Calculated properties

MACE-MPA-0 (machine-learned potential) run on MgFeNi₂C in P4/mmm (remark: without LO-TO splitting) finished: top optical phonon = 545 cm⁻¹
PET-OMAD-S (machine-learned potential) run on Ag₂CuTaTe₄ in P4̄2m finished: energy of formation = -0.2 eV per atom
DFT-PBEsol run on CsAsH in P-1 (remark: doubtful: it relaxed to a cell whose proportions differ from the given one's by over 8%) finished: volume = 27 Å³ per atom
r2SCAN+D4 run on BeZnTe₂ in P4̄m2 (remark: doubtful: it includes the strain energy of another functional's geometry) finished: energy of formation = -0.5 eV per atom
HSE06+D3(BJ) run on ordered ZrS₀.₅SeTe₀.₅ in Cm (remark: without LO-TO splitting) finished: top optical phonon = 315 cm⁻¹
DFT-r2SCAN run on LiIrTe₂ in P3̄m1, +2.25% [112̄0]/[11̄00] shear strain finished: lowest optical phonon at the zone centre (negative if imaginary) = 144.8 cm⁻¹
DFT-r2SCAN run on NaIn₂GaI₄ in P2/m, +1.5% [001] uniaxial strain, lateral dimensions fixed (remark: without LO-TO splitting) finished: top optical phonon = 123 cm⁻¹
DFT-PBEsol run on Pd₂AgB in R3m (remark: without LO-TO splitting) finished: top optical phonon = 550 cm⁻¹
DFT-r2SCAN run on ZrNbV₄ in F4̄3m, [111] axis strained uniaxially by +0.5% (remark: without LO-TO splitting) finished: top optical phonon = 286 cm⁻¹
mBJ run on ordered InP₀.₅Sb₀.₅ in Pmn2₁ (remark: doubtful: the gap is so narrow that the bands may be inverted) finished: hole mass (harmonic mean over directions) = 0.088 m_e
r2SCAN+SOC run on HfTi5N6 in P4/mmm finished: energy of formation = -1.9 eV per atom
DFT-r2SCAN run on Ga5AlPN5 in P3m1 finished: density of states within about 0.4 eV of the Fermi level = 0.039 states/eV per atom
DFT-r2SCAN run on TaMoCuPt in Pmmm finished: density of states within about 0.2 eV of the Fermi level = 0.841 states/eV per atom, mean Fermi velocity = 4.073 10⁵ m/s
DFT-PBEsol run on ordered AlP₀.₅As₀.₅ in R3̄m finished: volume = 17 Å³ per atom
r2SCAN+D3(BJ) run on ordered Cd₀.₂₅Zn₀.₇₅Se in P3m1 finished: volume = 24 Å³ per atom
DFT-r2SCAN run on Cd₃SSe₂ in P3m1 finished: volume = 28 Å³ per atom